With B3LYP-D4/C-PCM, we obtain for the second transition state in the aqueous cleavage of the Ga-O bond of Ga(OH)2(H2O)-OSn(OH)3 (a cluster model of an oxide of In, Ga, Zn or Sn, such as IGZO or ITO) by HF (3 further explicit waters, etchant at 1 mol/L, a path on which the metal first binds the new group; at this point: Ga-O breaks) an imaginary frequency (absolute value) of 34 1/cm.

With optB88-vdW//rev-vdW-DF2, we obtain for the reaction Ti(N(CH3)2)3(Cp)* → Ti(cyclo[CCHCHCHCH])(N(CH3)2)3* + H* on Si-terminated C54-TiSi2(111) precovered with 8.8 Si per nm² (in-plane cell area 1.82 nm²) (remark: the same calculation in rev-vdW-DF2 missed its lab check on clean surfaces' barriers; the search may have missed a lower arrangement of the layer; the barrier may be too low, as DFT didn't follow the whole path; the clean surface was searched harder than the layer) a transition-state destabilization relative to the clean surface, both energies referenced to the gas (positive = less stable) of -0.21 eV.

Calculations on Hf(NMe2)4 adsorbed on β-Si3N4(0001) with 6.0 Cl and 6.0 NH per nm² (undissociated, 0.67 molecules/nm²) with r²SCAN+rVV10 yield a surface deformation energy of 0.00 eV, an adsorbate preparation energy of 0.03 eV, an interaction energy between the deformed adsorbate and the deformed surface of -0.60 eV and a dispersion component of the adsorption energy from the nonlocal correlation functional of -0.48 eV.

Calculations on an O atom (bonded to 2 In, 1 Ga and 1 Zn; 3.92 Å from the defect) at interstitial H (charge +1; as a hydroxyl; nearest metals Ga at 2.7 Å, In at 2.7 Å, In at 2.8 Å, In at 2.9 Å and In at 3.0 Å) in amorphous InGaZnO_x (In/Ga/Zn molar ratio 4/1/1) with DFT-r2SCAN (remark: such values missed their lab check; a learned potential made the glass; includes a lasting rearrangement of the glass) yield a ¹⁷O NMR quadrupolar coupling parameter C_Q of 2.98 MHz and an EFG asymmetry parameter η of 0.45.